Calculated properties

Within r2SCAN meta-GGA, a Ga atom (bonded to 4 O; 3.90 Å from the defect) at an O vacancy (charge 0; the missing O was bonded to 2 Ga and 1 Zn; nearest metals Ga at 1.4 Å, Zn at 1.7 Å, Ga at 1.8 Å, Zn at 3.3 Å and Ga at 3.5 Å) in amorphous oxide of Ga and Zn in the atomic ratio 2:1 (remark: not checked against measurements; a learned potential made the glass; with the core hole its sign may differ) is found to have an initial-state Ga 1s binding-energy shift (relative to its element's mean in the defect-free film) of 0.03 eV and an initial-state Ga 1s binding-energy shift (relative to the same atom without the defect) of -0.03 eV.
A Ga atom (bonded to 5 O; 3.54 Å from the defect) at an O vacancy (charge +2; the missing O was bonded to 3 Ga; nearest metals Ga at 1.9 Å, Ga at 2.2 Å, Ga at 2.3 Å, Ga at 3.0 Å and Ga at 3.5 Å) in amorphous oxide of Ga and Zn in the atomic ratio 5:1 was studied in r2SCAN meta-GGA (remark: not checked against measurements; a learned potential made the glass; without the cell's charged background, about 0.2 eV higher per unit of positive charge; with the core hole its sign may differ), where its initial-state Ga 1s binding-energy shift (relative to its element's mean in the defect-free film) equals 0.03 eV and its initial-state Ga 1s binding-energy shift (relative to the same atom without the defect) equals 0.09 eV.
A Ga atom (bonded to 5 O; 3.23 Å from the defect) at interstitial H (charge +1; as a hydroxyl; nearest metals Ga at 2.4 Å, Ga at 2.5 Å, Ga at 3.0 Å, Ga at 3.1 Å and Ga at 3.2 Å) in non-crystalline Ga2O3 was studied in r2SCAN meta-GGA (remark: not checked against measurements; a learned potential made the glass; without the cell's charged background, about 0.2 eV higher per unit of positive charge; with the core hole its sign may differ), where its initial-state Ga 1s binding-energy shift (relative to its element's mean in the defect-free film) equals 0.40 eV and its initial-state Ga 1s binding-energy shift (relative to the same atom without the defect) equals 0.03 eV.
A Ga atom (bonded to 4 O; 2.72 Å from the defect) at interstitial H (charge -1; as H on metal; nearest metals Ga at 1.6 Å, Ga at 2.7 Å, Ga at 2.9 Å, Zn at 3.2 Å and Zn at 3.4 Å) in amorphous InGaZnO_x (In/Ga/Zn molar ratio 1/2/1) was studied in r2SCAN meta-GGA (remark: not checked against measurements; a learned potential made the glass; usually not the lowest form at this charge; without the cell's charged background, about 0.2 eV higher per unit of positive charge; with the core hole its sign may differ), where its initial-state Ga 1s binding-energy shift (relative to its element's mean in the defect-free film) equals 0.13 eV and its initial-state Ga 1s binding-energy shift (relative to the same atom without the defect) equals 0.04 eV.
A Ga atom (bonded to 4 O; 3.69 Å from the defect) at interstitial H (charge -1; as a hydroxyl; nearest metals Ga at 2.3 Å, Zn at 2.6 Å, Ga at 2.6 Å, In at 2.8 Å and Zn at 2.9 Å) in amorphous InGaZnO_x (In/Ga/Zn molar ratio 1/4/1) was studied in r2SCAN meta-GGA (remark: not checked against measurements; a learned potential made the glass; metals trap two of the electrons, and in HSE06 such forms are almost never as stable as charge +1; includes a lasting rearrangement of the glass; without the cell's charged background, about 0.2 eV higher per unit of positive charge; with the core hole its sign may differ), where its initial-state Ga 1s binding-energy shift (relative to its element's mean in the defect-free film) equals 0.13 eV and its initial-state Ga 1s binding-energy shift (relative to the same atom without the defect) equals 0.05 eV.
Within r2SCAN meta-GGA, a Ga atom (bonded to 5 O; to 6 O without the defect; 2.82 Å from the defect) at an O vacancy with one H 2.3 Å away (charge -1; as H on metal; the missing O was bonded to 2 In and 2 Ga; the metals nearest to the vacant site are In at 1.8 Å, Ga at 2.2 Å, In at 2.4 Å, Ga at 2.4 Å and In at 2.8 Å) in amorphous In-Ga-Zn oxide (In:Ga:Zn = 3:2:1) (remark: not checked against measurements; a learned potential made the glass; metals trap two of the electrons, and in HSE06 such forms are almost never as stable as charge +1; without the cell's charged background, about 0.2 eV higher per unit of positive charge; with the core hole its sign may differ) is found to have an initial-state Ga 1s binding-energy shift (relative to its element's mean in the defect-free film) of 0.35 eV and an initial-state Ga 1s binding-energy shift (relative to the same atom without the defect) of 0.62 eV.
A Ga atom (bonded to 4 O; 3.75 Å from the defect) at an O vacancy holding one H (charge +1; as H on metal; the missing O was bonded to 1 In and 2 Ga; nearest metals In at 1.6 Å, Ga at 1.9 Å, Ga at 3.2 Å, In at 3.2 Å and Ga at 3.3 Å) in amorphous oxide of In and Ga in the atomic ratio 2:1 was studied in r2SCAN meta-GGA (remark: not checked against measurements; a learned potential made the glass; includes a lasting rearrangement of the glass; without the cell's charged background, about 0.2 eV higher per unit of positive charge; with the core hole its sign may differ), where its initial-state Ga 1s binding-energy shift (relative to its element's mean in the defect-free film) equals -0.10 eV and its initial-state Ga 1s binding-energy shift (relative to the same atom without the defect) equals -0.36 eV.
Within r2SCAN meta-GGA, a Ga atom (bonded to 5 O; 3.57 Å from the defect) at an O vacancy with one H 2.8 Å away (charge -1; as H on metal; the missing O was bonded to 3 Ga; the metals nearest to the vacant site are Ga at 1.5 Å, Ga at 1.7 Å, Ga at 2.2 Å, Ga at 3.2 Å and Ga at 3.3 Å) in amorphous oxide of In and Ga in the atomic ratio 1:5 (remark: not checked against measurements; a learned potential made the glass; metals trap two of the electrons, and in HSE06 such forms are almost never as stable as charge +1; without the cell's charged background, about 0.2 eV higher per unit of positive charge; with the core hole its sign may differ) is found to have an initial-state Ga 1s binding-energy shift (relative to its element's mean in the defect-free film) of -0.02 eV and an initial-state Ga 1s binding-energy shift (relative to the same atom without the defect) of -0.02 eV.